Compound; Case; Theory; Shortest C-Ir bond length between adsorbate and surface [Å]
hexafluorobutadiene adsorbed on bare Ir(111); molecularly adsorbed at 0.98 per nm²; vdW-DF2; 2.12